Calculated properties

Formula  Symmetry  Method  Result
orthorhombic NiMnSi  -  r2SCAN  average atomic basin volume of manganese from Bader analysis 10.8 Å^3; average atomic basin volume of nickel from Bader analysis 12.3 Å^3; average atomic basin volume of silicon from Bader analysis 12.8 Å^3
RhZr3S6  R-3  r2SCAN  average atomic basin volume of rhodium from Bader analysis 15.2 Å^3; average atomic basin volume of zirconium from Bader analysis 12.7 Å^3; average atomic basin volume of sulfur from Bader analysis 24.2 Å^3
Na3BiSiO7C  P21/m, #11  r2SCAN  average atomic basin volume of sodium from Bader analysis 8.8 Å^3; average atomic basin volume of bismuth from Bader analysis 18.3 Å^3; average atomic basin volume of silicon from Bader analysis 2.9 Å^3; average atomic basin volume of carbon from Bader analysis 3.7 Å^3; average atomic basin volume of oxygen from Bader analysis 17.0 Å^3
La6Ru2Ga  C2/m  r2SCAN  average atomic basin volume of lanthanum from Bader analysis 26.9 Å^3; average atomic basin volume of ruthenium from Bader analysis 26.6 Å^3; average atomic basin volume of gallium from Bader analysis 39.3 Å^3
La-Pd-Sn compound La4Pd2Sn5  C2/m, #12  r2SCAN  average atomic basin volume of lanthanum from Bader analysis 25.3 Å^3; average atomic basin volume of palladium from Bader analysis 22.0 Å^3; average atomic basin volume of tin from Bader analysis 31.5 Å^3
Zr-Pd-In-Al compound Zr3Pd3In2Al  Amm2, #38  r2SCAN  average atomic basin volume of zirconium from Bader analysis 15.0 Å^3; average atomic basin volume of palladium from Bader analysis 24.3 Å^3; average atomic basin volume of indium from Bader analysis 20.9 Å^3; average atomic basin volume of aluminum from Bader analysis 10.3 Å^3
Sc-Pd-Zn compound ScPd2Zn  I4/mmm, #139  r2SCAN  average atomic basin volume of scandium from Bader analysis 10.0 Å^3; average atomic basin volume of palladium from Bader analysis 19.4 Å^3; average atomic basin volume of zinc from Bader analysis 13.6 Å^3
La2Cu  I4/mmm  r2SCAN  average atomic basin volume of lanthanum from Bader analysis 30.2 Å^3; average atomic basin volume of copper from Bader analysis 26.4 Å^3
PtAuZn2  Pmmm  r2SCAN  average atomic basin volume of platinum from Bader analysis 18.6 Å^3; average atomic basin volume of gold from Bader analysis 19.1 Å^3; average atomic basin volume of zinc from Bader analysis 10.8 Å^3
CaAg2Se2O6  C2/m, #12  r2SCAN  average atomic basin volume of silver from Bader analysis 17.8 Å^3; average atomic basin volume of calcium from Bader analysis 12.1 Å^3; average atomic basin volume of selenium from Bader analysis 14.0 Å^3; average atomic basin volume of oxygen from Bader analysis 13.8 Å^3
Y2Pd21Si6 (yttrium palladium silicide)  Fm-3m, #225  r2SCAN  average atomic basin volume of yttrium from Bader analysis 14.6 Å^3; average atomic basin volume of palladium from Bader analysis 17.3 Å^3; average atomic basin volume of silicon from Bader analysis 9.3 Å^3
Y2IrAgGa4  Amm2  r2SCAN  average atomic basin volume of yttrium from Bader analysis 15.4 Å^3; average atomic basin volume of iridium from Bader analysis 25.1 Å^3; average atomic basin volume of silver from Bader analysis 21.3 Å^3; average atomic basin volume of gallium from Bader analysis 17.8 Å^3
Fe-Ni-Ir compound Fe3NiIr2  Cmmm, #65  r2SCAN  average atomic basin volume of iron from Bader analysis 9.9 Å^3; average atomic basin volume of nickel from Bader analysis 11.5 Å^3; average atomic basin volume of iridium from Bader analysis 17.5 Å^3
C12H10O16Tb2  P-1  r2SCAN+rVV10  average atomic basin volume of terbium from Bader analysis 13.3 Å^3; average atomic basin volume of hydrogen from Bader analysis 2.6 Å^3; average atomic basin volume of carbon from Bader analysis 7.5 Å^3; average atomic basin volume of oxygen from Bader analysis 15.2 Å^3
La2Rh4Ge3Bi  P-4m2, #115  r2SCAN  average atomic basin volume of lanthanum from Bader analysis 21.3 Å^3; average atomic basin volume of rhodium from Bader analysis 20.4 Å^3; average atomic basin volume of germanium from Bader analysis 17.1 Å^3; average atomic basin volume of bismuth from Bader analysis 22.1 Å^3
NH4RbBr2  I41/amd, #141  r2SCAN  average atomic basin volume of rubidium from Bader analysis 30.4 Å^3; average atomic basin volume of nitrogen from Bader analysis 15.6 Å^3; average atomic basin volume of hydrogen from Bader analysis 3.6 Å^3; average atomic basin volume of bromine from Bader analysis 48.8 Å^3
CdO (cadmium oxide)  P63/m, #176  r2SCAN  average atomic basin volume of cadmium from Bader analysis 20.0 Å^3; average atomic basin volume of oxygen from Bader analysis 16.6 Å^3
Hf2AgIn  P4/mmm  r2SCAN  average atomic basin volume of hafnium from Bader analysis 17.5 Å^3; average atomic basin volume of silver from Bader analysis 22.1 Å^3; average atomic basin volume of indium from Bader analysis 24.0 Å^3
Ba-Ag-Au-Zn compound BaAgAuZn  R3m, #160  r2SCAN  average atomic basin volume of barium from Bader analysis 29.4 Å^3; average atomic basin volume of silver from Bader analysis 25.7 Å^3; average atomic basin volume of gold from Bader analysis 29.3 Å^3; average atomic basin volume of zinc from Bader analysis 18.9 Å^3
PuGeF6  R-3m, #166  r2SCAN+U  average atomic basin volume of plutonium from Bader analysis 16.8 Å^3; average atomic basin volume of germanium from Bader analysis 13.8 Å^3; average atomic basin volume of fluorine from Bader analysis 17.6 Å^3
NaInCr2O8·2H2O  C2/m, #12  r2SCAN  average atomic basin volume of sodium from Bader analysis 9.4 Å^3; average atomic basin volume of indium from Bader analysis 11.4 Å^3; average atomic basin volume of chromium from Bader analysis 7.1 Å^3; average atomic basin volume of oxygen from Bader analysis 16.3 Å^3; average atomic basin volume of hydrogen from Bader analysis 1.5 Å^3
Mn-Pd-Pt compound Mn3Pd4Pt  Cmmm, #65  r2SCAN  average atomic basin volume of manganese from Bader analysis 11.1 Å^3; average atomic basin volume of palladium from Bader analysis 16.8 Å^3; average atomic basin volume of platinum from Bader analysis 18.4 Å^3
NaBS2O8  P2/c, #13  r2SCAN  average atomic basin volume of sodium from Bader analysis 9.1 Å^3; average atomic basin volume of boron from Bader analysis 1.1 Å^3; average atomic basin volume of sulfur from Bader analysis 3.5 Å^3; average atomic basin volume of oxygen from Bader analysis 16.1 Å^3
IrRuBa3LiO9  P63mc, #186  r2SCAN  average atomic basin volume of lithium from Bader analysis 3.0 Å^3; average atomic basin volume of barium from Bader analysis 22.2 Å^3; average atomic basin volume of ruthenium from Bader analysis 9.7 Å^3; average atomic basin volume of iridium from Bader analysis 10.4 Å^3; average atomic basin volume of oxygen from Bader analysis 13.0 Å^3
Sc4IrAu3  P4/mmm  r2SCAN  average atomic basin volume of scandium from Bader analysis 10.6 Å^3; average atomic basin volume of iridium from Bader analysis 26.1 Å^3; average atomic basin volume of gold from Bader analysis 26.9 Å^3
KLuSe2 (potassium lutetium selenide)  R-3m, #166  r2SCAN+rVV10  average atomic basin volume of potassium from Bader analysis 20.9 Å^3; average atomic basin volume of lutetium from Bader analysis 14.6 Å^3; average atomic basin volume of selenium from Bader analysis 36.9 Å^3
Nb3B2S  P63/mmc  r2SCAN  average atomic basin volume of niobium from Bader analysis 12.6 Å^3; average atomic basin volume of boron from Bader analysis 12.3 Å^3; average atomic basin volume of sulfur from Bader analysis 18.7 Å^3
Ir4Sr2Ge3As  P-4m2, #115  r2SCAN  average atomic basin volume of strontium from Bader analysis 16.9 Å^3; average atomic basin volume of iridium from Bader analysis 22.8 Å^3; average atomic basin volume of germanium from Bader analysis 15.5 Å^3; average atomic basin volume of arsenic from Bader analysis 16.9 Å^3
Ca2Au3Zn4Ge (calcium gold zinc germanide)  P-4m2, #115  r2SCAN  average atomic basin volume of calcium from Bader analysis 14.4 Å^3; average atomic basin volume of gold from Bader analysis 27.8 Å^3; average atomic basin volume of zinc from Bader analysis 15.8 Å^3; average atomic basin volume of germanium from Bader analysis 21.6 Å^3
Ba2TiS4 (barium titanium sulfide)  P21/c, #14  r2SCAN+rVV10  average atomic basin volume of barium from Bader analysis 27.0 Å^3; average atomic basin volume of titanium from Bader analysis 10.0 Å^3; average atomic basin volume of sulfur from Bader analysis 32.2 Å^3
Cs2PdC2 (cesium palladium carbide)  P-3m1, #164  r2SCAN  average atomic basin volume of cesium from Bader analysis 39.7 Å^3; average atomic basin volume of palladium from Bader analysis 31.6 Å^3; average atomic basin volume of carbon from Bader analysis 17.3 Å^3
Sn2SbSe  P4mm, #99  r2SCAN+rVV10  average atomic basin volume of tin from Bader analysis 25.0 Å^3; average atomic basin volume of antimony from Bader analysis 32.6 Å^3; average atomic basin volume of selenium from Bader analysis 30.2 Å^3